Calculations on AlGa$_{2}$Sc$_{3}$N$_{6}$ [Cm] (at 4 GPa) with GGA-PBE yield a hole effective mass m$_{h}$* harmonically averaged over directions of 0.602 mₑ.

With GGA-PBE, we obtain for high quartz (silicon(IV) oxide) (remark: doubtful) a hole effective mass m$_{h}$* harmonically averaged over directions of 3.038 mₑ.

Calculations on cubic BaZrO3 [Pm-3m] (+2.4% uniaxial strain along [111]) with GGA-PBEsol yield a hole effective mass m$_{h}$* harmonically averaged over directions of 1.191 mₑ, an E(ε) − E(0) of 5.506 meV atom⁻¹ and a stress along the uniaxial loading direction (positive for tension) of 5.139 GPa.

Calculations on γ-phosphorus(V) nitride (-3.6% biaxial strain in the (001) plane, other dimensions held) with LDA yield a hole effective mass m$_{h}$* harmonically averaged over directions of 1.009 mₑ, an E(ε) − E(0) of 48.16 meV atom⁻¹ and an average in-plane stress (σ$_{xx}$ + σ$_{yy}$)/2 (tensile > 0) of -24.95 GPa.

Calculations on barium hexafluorostannate [R$\bar{3}$] with GGA-PBE (remark: doubtful) yield a hole effective mass m$_{h}$* harmonically averaged over directions of 6.782 mₑ.

Calculations on a 2D sheet of B$_{2}$PN (+1.6% uniaxial strain along a shortest lattice vector) with GFN1-xTB (tight binding) yield a hole effective mass m$_{h}$* harmonically averaged over directions of 0.328 mₑ, an E(ε) − E(0) of 4.301 meV atom⁻¹ and a σ$_{2D}$ (uniaxial, tensile positive) of 2.388 N/m.

With GGA-PBE, we obtain for Hf2ZrSiO8 [Amm2] (remark: doubtful) a hole effective mass m$_{h}$* harmonically averaged over directions of 4.427 mₑ.

With r²SCAN+D3(BJ), we obtain for ordered Hf$_{0.5}$Zr$_{0.5}$Cl$_{4}$ [P2] (+0.75% biaxial strain in the (001) plane) (remark: doubtful) a hole effective mass m$_{h}$* harmonically averaged over directions of 1.992 mₑ.

Calculations on SrSnTi2O6 [P4/mmm] with vdW-DF-C09 (remark: doubtful) yield a hole effective mass m$_{h}$* harmonically averaged over directions of 0.799 mₑ.

With PW91, we obtain for alpha-magnesium dihydride [P4$_{2}$/mnm] (at 8 GPa) a hole effective mass m$_{h}$* harmonically averaged over directions of 0.967 mₑ.

Calculations on Cd4Zn3SeTe6 [R3m] with PBEsol+U yield a hole effective mass m$_{h}$* harmonically averaged over directions of 0.190 mₑ.

With GGA-PBE, we obtain for HfZrPb$_{2}$O$_{6}$ [Pmm2] (+1.6% uniaxial strain along [001]) (remark: doubtful) a hole effective mass m$_{h}$* harmonically averaged over directions of 0.608 mₑ.

With GGA-PBEsol, we obtain for NbCs$_{3}$O$_{8}$ [I$\bar{4}$2m] (remark: doubtful) a hole effective mass m$_{h}$* harmonically averaged over directions of 4.745 mₑ.

With PBEsol+D3(BJ), we obtain for ZnB2I8 [P-3m1, trigonal] (remark: doubtful) a hole effective mass m$_{h}$* harmonically averaged over directions of 1.264 mₑ.

With PBE+D3(BJ), we obtain for MoW$_{3}$Se$_{4}$Te$_{4}$ [Pmm2] (+2% uniaxial strain along [001]) a hole effective mass m$_{h}$* harmonically averaged over directions of 1.135 mₑ, an E(ε) − E(0) of 3.895 meV atom⁻¹ and a stress along the uniaxial loading direction (positive for tension) of 2.822 GPa.

Calculations on B$_{5}$Al$_{3}$N$_{8}$ [P3m1] with GGA-PBEsol yield a hole effective mass m$_{h}$* harmonically averaged over directions of 1.010 mₑ.